First-principles data

## SiO2 on 4H-SiC(1-100), C atom (bonded to 1 H at 1.10 Å and 3 Si at 1.87 to 1.88 Å; 0.2 Å into the 4H-SiC from the interface) in a stack
HSE06 results
remark: one small model of the interface
intrinsic-atomic-orbital (IAO) charge of C (ground state): -1.03 e